| crystal | symmetry | case | method | remark | result | observed |
|---|---|---|---|---|---|---|
| Ni3InSn2 | P6/mmm | (0001) biaxial strain, ε = -3% | GGA-PBEsol | without LO-TO splitting | highest Γ-point phonon frequency 289 cm^-1 | - |
| SrYAg2 | P4/mmm | - | optB88-vdW | doubtful: the average over energy may be far from the value at the Fermi level itself, and can even change the other way | N(E) within ~0.2 eV of E_F 0.784 states/eV per atom | - |
| Sr2Bi2O2Se3 | C2/m | - | SevenNet-l3i5 (machine-learned potential) | - | formation energy per atom -1.51 eV/atom | - |
| MgCu2SnTe4 | I-42m | - | r2SCAN+rVV10 | doubtful | effective mass of electrons 0.08 mₑ | - |
| MgBi2O6 | P-31m | - | r2SCAN+D3(BJ)-ATM | - | calculated band-gap energy 0.90 eV | MgBi2O6 (P42/mnm): optical gap = 1.61 eV (diffuse reflectance) |
| CdMgSSe | R3m | - | MACE-MPA-0 (machine-learned potential) | - | lowest ω_opt(Γ) (< 0 if imaginary) 28.87 cm^-1 | - |
| magnesium monoxide (MgO) | P63/m | - | B1WC | - | calculated band-gap energy 4.71 eV | MgO (Fm-3m): band gap = 7.6 eV |
| Mo2Rh | Fd-3m | - | GGA-PBEsol | - | volume 15.3 Å³ per atom | - |
| Ti6Nb2VZn3 | Cmmm | under biaxial strain of +2.4% in the (001) plane, other dimensions fixed | r²SCAN | - | lowest ω_opt(Γ) (< 0 if imaginary) 37.29 cm^-1 | - |
| PdPtB2 | I-4m2 | pressure: 4.5 GPa | HSE06 | - | volume 13.1 Å³ per atom | - |
| HfRuI6 | P-31m | (0001) biaxial strain, ε = +1.5% | LDA | - | volume 33.9 Å³ per atom | - |
| LaIrPt | Imma | - | MS-PBEl | - | formation energy per atom -0.89 eV/atom | - |
| Mg5S4Te | I-4m2 | (001) biaxial strain, ε = +1.5% | GGA-PBEsol | - | E(ε) − E(0) 1.235 meV/atom; average of the two in-plane principal stresses (tension taken as positive) 0.525 GPa | - |
| lanthanum scandium oxide (LaScO3) | P-6m2 | - | r2SCAN+D3(BJ) | - | harmonic mean of the directional hole effective masses 1.541 mₑ | - |
| SrCaPd2Ga2 | P-3m1 | - | GGA-PBEsol | - | formation energy per atom -0.66 eV/atom | - |
| Rb3AgI4 | Cmmm | on the lattice of Rb3InI4 | GGA-PBEsol | - | lowest ω_opt(Γ) (< 0 if imaginary) -41.70 cm^-1; ε_∞ (isotropic average) 3.251; mean long-wavelength refractive index 1.803 | - |
| ZnO2 | Pa-3 | +0.5% biaxial strain in the (110) plane | r2SCAN+D4 | - | static dielectric constant 9.8 | - |
| HfMoS2Te2 | P-3m1 | - | rVV10 | - | N(E) within ~0.2 eV of E_F 0.555 states/eV per atom; spin polarization P close to the Fermi level 64.25 %; maximum atom-resolved spin moment 1.794 Bohr magnetons | - |
| GeSi | Iba2 | - | GFN1-xTB (tight binding) | - | volume 21.3 Å³ per atom | - |
| AgHg2InTeSe3 | Cm | - | PET-MAD-S 1.6 (machine-learned potential) | - | isotropic shear modulus μ (Hill approximation) 12.21 GPa; VRH Young's modulus 33.42 GPa; maximum zone-centre vibrational frequency of the computational cell 192.7 cm^-1; formation energy referenced to the I-42m phases of AgHg2InSe4 and AgHg2InTe4 4.385 meV/atom; Poisson's ratio (Voigt–Reuss–Hill average) 0.368; longitudinal acoustic velocity (polycrystalline average) 2.935 km/s | - |
| MnF2Cl2 | P2/c | pressure: 4.5 GPa | PBEsol+SOC | - | maximum atom-resolved spin moment 2.628 Bohr magnetons; largest orbital moment magnitude on any atom 0.016 Bohr magnetons | - |
| TaCu2Al | P4mm | - | rMGGAC | - | calculated band-gap energy 0.00 eV | - |
| Ca3Mg3Ge2O2 | Fmm2 | - | rev-vdW-DF2 | - | N(E) within ~0.4 eV of E_F 0.110 states/eV per atom | - |
| Sc2C3N6 | R-3c | - | MS-PBEl | - | calculated lowest direct bandgap 3.717 eV | - |
| Cd4SbAsBr2 | I-4 | - | GGA-PBEsol | - | volume 32.2 Å³ per atom | - |
| ZrCuGe2 | P4/nmm | - | OFR2 | - | N(E) within ~0.2 eV of E_F 0.413 states/eV per atom | - |
| Hg5Zn2Te7 | I-4m2 | - | GGA-PBEsol | - | calculated band-gap energy 0.00 eV | - |
| La2PtPb3 | Imm2 | - | r²SCAN | - | crystal density 9.984 g/cm³; mean distance to the closest neighbouring atom 2.982 angstrom; unit-cell parameter a 3.906 angstrom; unit-cell parameter b 4.575 angstrom; c-axis lattice parameter 20.38 angstrom; average nearest-neighbor distance at the 3-coordinate Pb site 3.037 angstrom | - |
| K2TeI4 | I4/mmm | - | r²SCAN | - | effective mass of electrons 0.48 mₑ | - |
| CaPb2Br2Cl4 | Cm | - | r2SCAN+rVV10 | - | calculated band-gap energy 3.83 eV | - |
| HfNi2Si2 | I4/mmm | pressure: 20 GPa | HSE06 | without LO-TO splitting | highest Γ-point phonon frequency 588 cm^-1 | - |
| Mg5ZnO6 | P-6m2 | - | mBJ | - | median optical transition energy 13.22 eV | - |